Q: What does GGA-PBEsol give for Sc6AlSn in P4/mmm?
A: The cell volume per atom is 21 A^3/atom.

Q: What does r²SCAN give for TiCo6Ge6 in P6/mmm (-3% uniaxial strain along [11-20])?
A: The unit-cell edge length a is 4.973 Å, the length of lattice vector c is 7.658 Å, the ρ_calc is 8.635 g cm⁻³, the mean nearest-neighbour distance is 2.412 Å, the shortest Ti–neighbor distance in the first coordination shell is 2.551 Å and the maximum first-shell bond length around titanium is 3.136 Å.

Q: What does PET-OMat-S (machine-learned potential) give for Ba₂Mg₆Si₂Ge in Cm?
A: The modulus of rigidity (Hill average) is 29.78 GPa, the modulus of elasticity (Hill average) is 71.51 GPa, the highest Γ-point phonon frequency of the simulation cell is 302.7 cm⁻¹, the energy relative to the ordered Amm2 structure is 0.058 meV/atom, the Voigt-Reuss-Hill Poisson ratio ν_VRH is 0.201 and the polycrystalline longitudinal elastic wave velocity v_l is 5.017 km/s.

Experiment gives Y2BiO2 (I4/mmm) a Debye temperature of 256 K (polycrystal, calorimetric, nominal x = 1.6 sample, low-temperature fit, specific heat).
Q: What does HSE give for yttrium bismuth oxide (Y₂BiO₂) in I4/mmm?
A: The elastic modulus C33 is 117.3 GPa, the elastic modulus C44 is 22.15 GPa, the Voigt-Reuss-Hill Poisson ratio ν_VRH is 0.303, the polycrystalline longitudinal elastic wave velocity v_l is 4.176 km/s, the transverse wave speed c_T in a polycrystalline solid is 2.221 km/s and the Debye temperature from elastic constants is 271.7 K.

Q: What does GGA-PBEsol give for rhenium silicide (Re₃Si) in Fm3̄m?
A: The K_0 is 333 GPa.

Q: What does HSE give for silver vanadium telluride (Ag₃VTe₄) in P4̄3m?
A: The computed direct band gap is 1.477 eV and the directionally averaged hole effective mass (harmonic mean) is 0.478 m0.

Q: What does HSE give for gallium aluminum phosphide (Ga₅Al₃P₈) in Amm2?
A: The computed direct band gap is 2.296 eV.

Task: estimate the MACE-MPA-0 (machine-learned potential) result for AlMnPd6 in P4/mmm.
Answer: modulus of rigidity (Hill average) 48.79 GPa, modulus of elasticity (Hill average) 131.5 GPa, elastic modulus C11 241.3 GPa, elastic modulus C12 67.77 GPa, elastic modulus C13 123.3 GPa and elastic modulus C33 182.3 GPa

Task: estimate the GGA-PBEsol result for the Fe-Pt-Al compound Fe₃Pt₁₂Al in P4/mmm.
Answer: cell volume per atom 14 A^3/atom

Q: What does GGA-PBEsol give for RuNi₃Ge₂Si₂ in Amm2?
A: The enthalpy of formation is -0.4 eV atom⁻¹.

Task: estimate the MACE-MPA-0 (machine-learned potential) result for the Hf-Zn compound Hf₅Zn₃ in P4/mmm (-3% biaxial strain in the (001) plane).
Answer: energy relative to the unstrained structure 5.822 meV/atom and mean in-plane stress σ_∥ (positive = tensile) -1.694 GPa

Q: What does LC-ωPBE give for Tl2Ni3Se4 in Fmmm?
A: The computed direct band gap is 4.387 eV.

Task: estimate the r²SCAN+SOC result for the Lu-Cu-Bi compound LuCuBi₂ in P4/nmm (on the lattice of LuCuSb2).
Answer: computed band-gap energy 0.0 eV

Q: What does HSE03+SOC give for Al₄NP₂As in P3m1 (at 7.5 GPa)?
A: The computed direct band gap is 0.551 eV.

Task: estimate the r²SCAN result for Si5Ge3C2 in Cm (at 6 GPa).
Answer: unit-cell edge length a 11.84 Å, cell length b 3.505 Å, length of lattice vector c 8.723 Å, ρ_calc 4.045 g cm⁻³, mean nearest-neighbour distance 2.011 Å and shortest Si–neighbor distance in the first coordination shell 1.889 Å

Q: What does LDA give for SnZn4Te5 in R-3m?
A: The N(E) within ~0.2 eV of E_F is 0.195 states/eV per atom.

Q: What does HSE06+BSE give for AsOF in P2₁?
A: The binding energy of the lowest zero-momentum exciton is 1.209 eV, the optical gap (lowest bright exciton) is 4.415 eV and the BSE refractive index at 589 nm is 1.957.

Q: What does SCAN give for the Ru-Ni-Cu compound RuNiCu in Imm2 (at 10 GPa)?
A: The cell volume per atom is 11 A^3/atom.

Task: estimate the GGA-PBEsol result for the Cd-Ga compound CdGa₃ in Cmmm (+2% uniaxial strain along [010]) (remark: doubtful).
Answer: energy relative to the unstrained structure 1.404 meV/atom

Task: estimate the GGA-PBEsol result for the Ba-Au-Bi compound BaAuBi in P6₃/mmc.
Answer: enthalpy of formation -0.8 eV atom⁻¹

Task: estimate the r²SCAN+D3(BJ) result for Sr10N4SeS3 in P1 (-1% biaxial strain in the (010) plane).
Answer: electron effective mass 0.32 m0

Q: What does PBEsol+DMFT give for the Fe-Co-Pd compound FeCo₃Pd₃ in Imm2 (at 12 GPa)?
A: The maximum long-time d-shell magnetic moment in the paramagnetic phase is 2.434 Bohr magnetons and the largest instantaneous d-electron local moment is 2.716 Bohr magnetons.

Task: estimate the PBEsol+DMFT result for Ni3S in C2/m (at 15 GPa).
Answer: maximum long-time d-shell magnetic moment in the paramagnetic phase 0.155 Bohr magnetons, largest instantaneous d-electron local moment 1.016 Bohr magnetons and QP mass enhancement 1.581

Q: What does r²SCAN give for the Hf-Rh compound HfRh₅ in Cmmm (+1% biaxial strain in the (001) plane, other dimensions held)?
A: The mean nearest-neighbour distance is 2.718 Å, the shortest Hf–neighbor distance in the first coordination shell is 2.749 Å and the maximum first-shell bond length around hafnium is 2.809 Å.

Task: estimate the GGA-PBEsol result for HfZrPt2AlBi in I-4 (-2% uniaxial strain along [001]).
Answer: directionally averaged hole effective mass (harmonic mean) 0.698 m0, energy relative to the unstrained structure 3.905 meV/atom and uniaxial normal stress (compression negative) -3.006 GPa

Task: estimate the r²SCAN+D3(BJ) result for anti-CdCl2-type dicesium oxide.
Answer: lowest Γ-point phonon frequency excluding acoustic modes (imaginary reported as negative) 54.34 cm⁻¹

Task: estimate the GGA-PBEsol result for Rb₂TaSBr₅ in I4mm (remark: doubtful).
Answer: directionally averaged hole effective mass (harmonic mean) 1.199 m0

Task: estimate the LAK result for PbSiAs2 in I-42d.
Answer: cell volume per atom 27 A^3/atom

Q: What does r²SCAN+D3(BJ) give for xenon in P6₃/mmc?
A: The cell volume per atom is 61 A^3/atom.

Task: estimate the HSE result for potassium tantalum niobium oxide (K₂TaNbO₆) in Cm (+2% uniaxial strain along [001], other dimensions held) (remark: doubtful).
Answer: directionally averaged hole effective mass (harmonic mean) 1.630 m0

Q: What does rMS-RPBEl give for BaSr₂AlO₄F in I4/mcm?
A: The computed direct band gap is 4.982 eV.

Task: estimate the HSE result for LiBC4N4 in P-43m.
Answer: Voigt-Reuss-Hill Poisson ratio ν_VRH 0.390, polycrystalline longitudinal elastic wave velocity v_l 5.574 km/s, transverse wave speed c_T in a polycrystalline solid 2.366 km/s and Debye temperature from elastic constants 311.7 K